Q: What does LAK on r2SCAN geometries give for a Zn atom (bonded to 4 O; 3.82 Å from the defect) at interstitial H (charge -1; as H on metal; nearest metals In at 1.8 Å, Zn at 1.9 Å, Zn at 2.1 Å, Zn at 2.3 Å and In at 3.2 Å) in amorphous InGaZnO4 cooled from the melt at 3 K/ps (remark: such values missed their lab check; a learned potential made the glass; usually not the lowest form at this charge; includes a lasting rearrangement of the glass)?
A: The ⁶⁷Zn quadrupole coupling constant (C_Q) is -23.7 MHz.